First-principles data

## low-density a-InGaZnO4 (ρ = 5.53 g/cm³), In atom (bonded to 6 O; 2.64 Å from the defect) at interstitial H (charge +1; as a hydroxyl; nearest metals Zn at 2.4 Å, In at 2.6 Å, In at 2.7 Å, Ga at 2.9 Å and In at 3.4 Å)
HSE06 on r²SCAN geometries results
remark: such values missed their lab check, which had only other elements; a learned potential made the glass; includes a lasting rearrangement of the glass
¹¹⁵In quadrupole coupling C_Q (eQV_zz/h): 221 MHz

## monoclinic HfO2 in #14, tin-hydrogen pair (Sn_Hf–H_i), charge -1, C1 symmetry, local vibrational mode: the highest of 3
r2SCAN results
wave number within the harmonic approximation: 1451 1/cm
harmonic LVM frequency ω after D-for-H substitution at the defect: 1042 1/cm

## gas-phase reaction Sr(NH2)2 → Sr(NH2) + NH2
PBE0-D3(BJ) results
remark: not checked against measurements
bond strength as the dissociation enthalpy at T = 298 K: 290.1 kJ mol⁻¹
entropy of reaction at 298 K and 1 bar: 131 J/(mol K)

## a shorted capacitor of polar (Pca21) Hf0.5Zr0.5O2 (001) between W(110) electrodes, 8 cation planes thick, ordered alloy, bcc W strained to fit the film, abrupt single-domain model, polarization counted from cubic fluorite, with 1 O removed for each outermost cation at its top interface, polarized away from the top interface
PBEsol on r²SCAN+rVV10 geometries results
remark: not checked against measurements
out-of-plane electric field in the film (negative when opposite to the polarization): 2.1 MV/cm

## aqueous-phase Si–C bond cleavage by H2O in Si(OH)3-C(SiH3)3 (SiC or SiCO cluster model), in pure water, 3 extra waters treated explicitly, associative pathway other than the most favorable one found
LC-ωPBE-D3(BJ)/SMD//B3LYP-D4 results
remark: this method missed its lab check
Gibbs free energy of activation ΔG‡ at 25 °C for the greatest climb from the reactants or any previously reached minimum: 135.1 kJ mol⁻¹

## Ga dangling bond back-bonded to three N atoms near the Al2SiO5/GaN(0001) interface, 0.9 Å into the GaN from interface 1, the Ga face, (0001), of GaN against Al2SiO5, total charge 0, reaction: Ga• + H2 → Ga-H + H
LC-ωPBE results
remark: one path at one site in one model; the end was held apart, and is no minimum; the released atom ends up bonded, not free; not checked against measurements
reverse barrier: 0.17 eV
E_FS − E_IS: 0.34 eV

## β-Si3N4(0001) with 6.0 NH2 and 6.0 NH per nm², Cl atom (bonded to Al; one of 3 alike) of intact adsorbed AlCl3, coverage 0.67 per nm²
HSE06 ΔSCF on r²SCAN+rVV10 geometries results
remark: not checked against measurements
Cl 2p3/2 core-level shift with respect to Al-bound Cl in gaseous AlCl3: -3.27 eV

## L21 AlNbNi2, structure optimized with r2SCAN
PBEsol + Boltzmann transport with a constant mean free path results
remark: not checked against measurements; the lattice has imaginary phonons at 295 K in one or more functionals
orbital contribution to the transverse MR ratio (3-axis avg., B·λ = 100 T·nm): 0.67 %
orbital contribution to the transverse MR ratio (3-axis avg., B·λ = 1000 T·nm): 37 %
three-axis-averaged longitudinal orbital magnetoresistance at Bλ = 100 T·nm: 0.30 %
three-axis-averaged longitudinal orbital magnetoresistance at Bλ = 1000 T·nm: 6.0 %

## hexagonal La2O3 in P-3m1, H migration by the interstitial mechanism, path: the lowest for long-range travel within one plane, charge -1
PBEsol results
remark: not checked against measurements
lowest eigenvalue of the saddle-point elastic dipole tensor relative to the orientation-averaged ground state (positive for lattice expansion): -1.2 eV
ΔP_2 (ΔP_1 ≤ ΔP_2 ≤ ΔP_3), principal values of the saddle-point elastic dipole minus the orientation-averaged ground-state dipole, positive = expansive: 7.8 eV
maximum eigenvalue of the elastic dipole difference P_saddle − ⟨P_gs⟩, with ⟨ ⟩ the average over orientations (positive = expansive): 11.9 eV

## cubic indium phosphide InP in #216, S_P at the (110) APB, after a lateral shift from the ideal structure, charge state +1
r2SCAN results
Bader charge of S at the site nearest the fault plane: -0.85 e
nearest-neighbor distance of S on the site nearest the fault plane: 2.193 Å
Bader charge on S in the bulk-like region far from the fault: -1.00 e
distance between S and its closest neighboring atom, far from the fault: 2.643 Å

## glassy Ga2O3, O atom (bonded to 3 Ga; 2.97 Å from the defect) at interstitial H (charge +1; as a hydroxyl; nearest metals Ga at 2.3 Å, Ga at 2.4 Å, Ga at 2.4 Å, Ga at 2.8 Å and Ga at 3.0 Å)
HSE06 on r²SCAN geometries results
remark: such values missed their lab check; a learned potential made the glass
oxygen-17 quadrupolar coupling C_Q: 6.43 MHz

## gas-phase dissociation Ta(vinyl)Cl4 → Ta(vinyl)Cl3 + Cl
r²SCAN-D4//ωB97X-D3(BJ) results
remark: not checked against measurements
bond cleavage energy at 0 K: 3.82 eV

## bilayer of a-Al2O3 on top of a-InGaZn4O7, O atom (bonded to 1 Al at 1.71 Å and 2 Zn at 1.90 to 1.93 Å; 4.3 Å from the defect's centre; 0.1 Å into the amorphous Al2O3 from the interface) at an O vacancy with 2 N in place of 2 O beside it (charge 0; 1.3 Å into the amorphous Al2O3 from the interface) in a stack
r²SCAN ΔSCF on HSE06 geometries results
remark: atoms' shifts narrowly missed their lab check; one small model of the interface; includes a wider rearrangement of the stack; atoms move off their sites; includes this model's interface dipole
core-level shift (CLS) of O 1s from its mean binding energy inside the pristine (defect-free) amorphous InGaZn4O7: -0.50 eV

## orthorhombic zirconium platinum silicide ZrPtSi in #62, after r2SCAN structural relaxation, unit cell with b < a < c
LAK + Boltzmann transport with a constant mean free path results
remark: the same calculation in r2SCAN missed its lab check; the mean Hall coefficient's sign depends on the scattering that is assumed
295 K ordinary Hall coeff. (low field, B along a, − for electrons, + for holes): -154 ×10⁻¹⁰ m³/C
low-field Hall coefficient R_0 for H ∥ b at T = 295 K: 68.0 ×10⁻¹⁰ m³/C
low-field ordinary Hall coefficient R_H at 295 K for B ∥ c: 83.7 ×10⁻¹⁰ m³/C
295 K ordinary Hall coeff. (low field, avg. over directions, − for electrons, + for holes): -0.740 ×10⁻¹⁰ m³/C

## the gas-phase reaction Si(CH3)3(OCH3) + Si(OH)(OSiH3)3 → Si(OH)(CH3)3 + Si(OCH3)(OSiH3)3, second reactant: a molecular model of a lone silanol; surface modeled: silica
ωB97M-V//ωB97X-D3(BJ) results
remark: not checked against measurements; part of the path wasn't followed, so the barrier may be higher
298 K activation enthalpy for the singlet channel measured from the separated-reactant asymptote: 62.6 kJ mol⁻¹

## one Hf atom on free-standing pristine monolayer 1H-WSe2
RPBE on r²SCAN+rVV10 geometries results
remark: the same calculation in r2SCAN+rVV10 missed its lab check; a lower state that displaces an atom of the sheet isn't counted
−ΔE_ads at the most stable site, relative to the free atom: 1.35 eV

## gas-phase negative ion formation via e⁻ + C2H5 → CH3CH + H⁻, parent molecule: ethyl radical
ωB97M-V//ωB97X-D3(BJ) results
remark: not checked against measurements; a ground state's spin is unsure
E_th (thermochemical, 0 K): 3.83 eV

## (01-12) surface of α-AlF3 at its hexacoordinate site, ligand transfer F* + Hacac → acac* + HF, which hands acac to a top Al atom (originally bonded to 6 F), surface unit cell of 1.92 nm²
r²SCAN+rVV10 results
O-Al separation at the saddle point (bond formed in the reaction): 1.97 Å
H-F separation at the saddle point (bond formed in the reaction): 1.00 Å
interatomic H-O distance in the activated complex (bond cleaved by the reaction): 1.44 Å
interatomic F-Al distance in the activated complex (bond cleaved by the reaction): 2.16 Å
lower bound on the imaginary frequency of the transition state: 116 1/cm

## gas-phase reaction Sn(OiPr)4 → Sn(OH)(OiPr)3 + propene
r²SCAN-D4//PBE0-D3(BJ) results
remark: not checked against measurements
ΔH_rxn at 298 K: 67.4 kJ mol⁻¹

## N–Re pair (neutral atoms, isolated), head-on impact, CM-frame energies, lowest electronic state obtained
scalar-relativistic Hartree-Fock results
remark: not checked against measurements; lacks spin-orbit coupling, which matters here
minimum internuclear distance at a collision energy of 3 eV: 1.393 Å
minimum internuclear distance at a collision energy of 10 eV: 1.242 Å
minimum internuclear distance at a collision energy of 30 eV: 1.068 Å
minimum internuclear distance at a collision energy of 100 eV: 0.858 Å

## monoclinic B4C in #8, arsenic dopant on a carbon site (As_C), at the 2a Wyckoff position with 6 B nearest neighbours, average distance 1.74 Å
DD-RSH-CAM results
remark: this method missed its lab check
highest stable charge state: 1 e
lowest stable net charge: -1 e

## orthorhombic nickel tin phosphide Ni2SnP in #62, r2SCAN-relaxed structure, b < c < a
r²SCAN+SOC results
product of bulk resistivity and electron mean free path for current along a, with constant mean free path: 20.6 ×10⁻¹⁶ Ω m²
b-axis ρ₀λ figure of merit in the constant-mean-free-path approximation: 9.67 ×10⁻¹⁶ Ω m²
(ρ₀λ)_c, constant mean free path: 25.0 ×10⁻¹⁶ Ω m²
ρλ product (constant mean free path, from the direction-averaged conductivity): 15.6 ×10⁻¹⁶ Ω m²

## Mo-terminated A15 Mo3Al(001) / 2.7 O atoms per nm² / AlMo2-terminated A15 Mo3Al(001) junction, bottom-up layer sequence, 0° between close-packed rows
RPBE results
remark: the same calculation in r2SCAN missed its lab check; an idealized interface
W_sep at the weakest cut: 3.53 J m-2

## unimolecular decomposition of the isolated CH2CN cation to CN + CH2⁺, parent molecule: cyanomethyl radical
ωB97M-V//ωB97X-D3(BJ) results
remark: not checked against measurements
dissociation energy at 0 K: 6.24 eV

## a bilayer of GaSe-type In2SSe (Se-In-In-S from the bottom) on InSe in AbbA AbbA stacking, sites lettered from the bottom, anions in capitals, strained to a common lattice
optB86b-vdW results
remark: not checked against measurements; sensitive to the choice of valence shells
relative stacking energy (AbbA BccB set to zero): 88.29 meV per unit cell
interlayer distance between facing atomic planes: 3.753 Å

## oxidation of the Si–H bond in the silicon cluster model Si(SiH3)2(OH)–H by HO2⁻ in aqueous solution, reactants plus 3 explicit H2O, etchant conc. 1 M, multistep oxidative route
LC-ωPBE-D3(BJ)/SMD//B3LYP-D4 results
remark: this method missed its lab check; the change with temperature is unreliable
log10 k (Eyring, per bond, k in s⁻¹, 80 °C, 1 M etchant): 0.1

## one Cs atom on suspended single-layer 1H-WS2 containing one W vacancy
rev-vdW-DF2 on r²SCAN+rVV10 geometries results
remark: the same calculation in r2SCAN+rVV10 missed its lab check
−ΔE_ads at the most stable site, relative to the free atom: 3.22 eV
energy of the transition state for crossing the sheet, with the free atom as zero: 2.68 eV
most favorable site energy, adatom on the perfect sheet as reference: -1.84 eV
energy relative to an adatom on the pristine sheet at the transition state for passing through: 4.06 eV

## theta-Al2O3, silicon-vacancy pair (Si_Al–V_O), ground-state structure at each charge state q
DD-r²SCAN results
remark: not checked against measurements
transition level ε(0/-) measured from the VBM: 7.51 eV
rate of change with pressure of E_T − E_V for the (0/-1) level: 16 meV/GPa
d(E_C − E_T)/dp, 0/-1 level: 29 meV/GPa

## B–Cs pair (neutral atoms, isolated), head-on impact, CM-frame energies, lowest electronic state obtained
scalar-relativistic PBE0 results
remark: not checked against measurements; the basis may hold a barely bound electron too tightly
minimum internuclear distance at a collision energy of 1000 eV: 0.4155 Å

## AuTe2Cl in Cmcm, r2SCAN structure, axes a < c < b
r²SCAN + Boltzmann transport with a constant mean free path results
remark: this method missed its lab check; without dispersion, so weakly bound layers or chains may lie too far apart; its Fermi surface is small, so slight doping could change this greatly; so anisotropic that a polycrystal's value can lie far from the mean; numerically unsure, as it hardly conducts in one direction
effective carrier density derived from the magnitude of the averaged Hall coefficient at 295 K: 0.0319 ×10²² cm⁻³

## gaseous HfCl3(NMe2)⁻, doublet, anion of: trichloro(dimethylamido)hafnium
ωB97X-D3(BJ) results
distance from central Hf to ligand Cl: 2.449 Å
R_Hf–N: 2.039 Å
minimum Cl-Hf-Cl angle: 97 degrees
maximum Cl-Hf-Cl angle: 140 degrees
smallest Cl–Hf–N bond angle: 97 degrees
maximum bond angle θ(Cl-Hf-N): 136 degrees

## amorphous In-Ga-Zn-O (In:Ga:Zn = 2:1:1), O atom (bonded to 3 In at 2.00 to 2.07 Å), defect-free quenched configuration #1
r2SCAN results
remark: such values missed their lab check; a learned potential made the glass
oxygen-17 quadrupolar coupling C_Q: 5.08 MHz
EFG tensor asymmetry: 0.38